hydroxylated α-Al₂O₃(0001) surface with 15.3 bridging OH groups per nm², band of the bend of OH bonded to three Al (the lower in wavenumber of 2 such; one mode per cell) at the reacting site after the step O-SiMe3* + AlMe3 → O-AlMe2* + SiMe4 (earlier: SiMe3(NMe2) binds at O-H and loses NMe2 as HNMe2), in-plane cell area of 1.4 nm² / r2SCAN+rVV10 (remark: such values missed their lab check in r2SCAN+rVV10; the product may have lower forms; less sure, as it couples to atoms that were held) / vibrational frequency in the harmonic approximation: 822 1/cm
AlN(10-10), with one NH2 on each top Al and one H on each top N, band of the N-C stretch of CH3 bonded to N (mixed with the N-C stretch of CH2 bonded to C and N; C-C stretch of CH3 bonded to C; the highest in wavenumber of 3 such; one mode per cell) at the reacting site after the step N-H* + Hf(NEtMe)4 → N-Hf(NEtMe)3* + HNEtMe, 0.9 nm² cell / rev-vdW-DF2 (remark: the product may have lower forms) / vibrational frequency in the harmonic approximation: 1114 1/cm
amorphous Ga-Zn oxide (Ga:Zn = 5:1), Ga atom (bonded to 4 O; to 5 O without the defect; 3.63 Å from the defect) at an O vacancy holding one H (charge +1; as H on metal; the missing O was bonded to 3 Ga and 1 Zn; nearest metals Ga at 1.7 Å, Ga at 2.1 Å, Ga at 2.3 Å, Zn at 2.8 Å and Ga at 3.5 Å) / LAK on r2SCAN geometries (remark: such values missed their lab check; a learned potential made the glass) / ⁷¹Ga C_Q: -24.0 MHz
Mg_2 on O-terminated TiN(111), O filling every site of the next N layer, most stable configuration found, no reaction with the surface / r2SCAN+rVV10 (remark: this method missed its lab check; an idealized termination) / −E_form per atom of the adsorbed cluster, relative to isolated adatoms (positive = stable): -0.21 eV / adatom detachment energy (one atom, final state an isolated adatom): -0.41 eV / energy per atom above the bulk-metal reference: -0.74 eV / binding energy per atom relative to free atoms (positive = bound): 2.56 eV
bare Ta(110), Mo atom (bonded to 5 Cl, and to 4 Ta of the surface) of intact adsorbed MoCl5, coverage 0.81 per nm² / r2SCAN on r2SCAN+rVV10 geometries (remark: at best metastable, as a reacted form is lower) / Mo Bader charge (ground state): 0.68 e / Bader charge on Mo in the core-hole state, including the charge of the hole: 0.34 e / ΔN_Bader of the adsorbate (core-hole state minus ground state, overestimates charge transfer): 1.21
bare monoclinic HfO2(001), Si atom (in C4H13N2Si; bonded to H and 2 N, and to O of the surface) of reacted SiH(NMe2)3 (split into C4H13N2Si (on Hf and O) and C2H6N (on Hf)), coverage 0.95 per nm² / r2SCAN on r2SCAN+rVV10 geometries (remark: the surface is metastable, as it has a lower form; other products may be lower) / Si Bader charge (ground state): 3.00 e / Bader charge on Si in the core-hole state, including the charge of the hole: 2.79 e / ΔN_Bader of the adsorbate (core-hole state minus ground state, overestimates charge transfer): 0.30
a 4-atom Pt cluster on monolayer MoTe2, unreacted with the surface / HSE06+D3(BJ)//r2SCAN+rVV10 (remark: the same calculation in r2SCAN+rVV10 missed its lab check) / relative energy of the upright or heaped isomer with respect to the flat-lying isomer: -0.93 eV
aqueous conversion of [Te(PO4)(OH)5]²⁻ (octahedral, singlet, ligand bound by 1 phosphoryl O) to [TeO(HPO4)(OH)4]²⁻ (octahedral, singlet, ligand bound by 1 phosphoryl O, protonated at phosphoryl O), balanced by liquid water; ligand, in any protonation state: phosphate / LC-ωPBE-D3(BJ)/SMD//B3LYP-D4 with no outer waters (remark: not checked against measurements) / Gibbs energy change under standard-state conditions at 25 °C: -5.6 kJ/mol
fluorine incorporated in place of oxygen in an amorphous oxide of In, Ga and Zn in the atomic ratio 1:2:1, on a threefold-coordinated O site with Zn (1.87, 1.91 Å) and In (1.99 Å) neighbors in the pristine host / DD-PBE0 (remark: a learned potential made the glass; not checked against measurements; one site in one model) / Fermi level, counted upwards from the conduction band minimum, at which the ion takes two electrons and parts into a neutral O vacancy and a distant ion (charge +1): -0.36 eV
the aqueous cleavage of the Si-O bond of Si(OSiH3)F2-OSiH3 (a cluster model of SiO2) by H3PO4, 1 further explicit water, etchant at 1 mol/L, associative path / PBE0-D3(BJ)/SMD//B3LYP-D4 (remark: this method missed its lab check) / G_rel of the reactant complex (RC) at 25 °C, with the infinitely separated reactants set to zero: 29.5 kJ/mol / ΔG‡(TS1) vs. separated reactants (Si–O formation, 25 °C): 40.6 kJ/mol / ΔGIM relative to the sum of the isolated reactants (adduct intermediate, T = 25 °C): 33.2 kJ/mol / G(TS2) − G(separated reactants) for Si–O bond breaking with H transfer at 25 °C: 50.3 kJ/mol / relative Gibbs energy of the post-reaction complex (25 °C, separated reactants as zero): 32.9 kJ/mol
shorted FeCAP made of (001)-oriented Pca21 ZrO₂ and Mo(110) electrodes, 8 cation planes thick, bcc Mo strained to fit the film, abrupt single-domain model, polarization counted from cubic fluorite, with 1/2 N added for each outermost cation at its top interface, polarized away from the top interface / RPBE on r2SCAN+rVV10 geometries (remark: not checked against measurements) / change in electron barrier height at the top interface relative to the stoichiometric interface: 0.09 eV
HF-mediated Ti–O bond scission in the TiO₂ model cluster Ti(OH)₃-OTi(OH)₃ in water, with 2 extra explicit water molecules and 1 M etchant, route where the new group first attaches to the metal / ωB97M-V/SMD//B3LYP-D4 (remark: this method missed its lab check; includes the metal's uptake of water; the metal may hold too few waters; forms with a further bridge, which can be much lower, were left out) / G_rel of the reactant complex (RC) at 25 °C, with the infinitely separated reactants set to zero: 0.6 kJ/mol / ΔG‡(TS1) vs. separated reactants (Ti–F formation, 25 °C): 17.1 kJ/mol / ΔG of the intermediate vs. separated reactants (bond intact, new ligand other than H2O on the metal, 25 °C): -35.8 kJ/mol / Gibbs free energy of TS2 (Ti–O bond cleavage) relative to the separated reactants at 25 °C: 17.0 kJ/mol / relative Gibbs energy of the post-reaction complex (25 °C, separated reactants as zero): -1.2 kJ/mol